1. CdSnSe2 (cadmium tin selenide) (P4mm): rev-vdW-DF2 E_f -0.25 eV atom⁻¹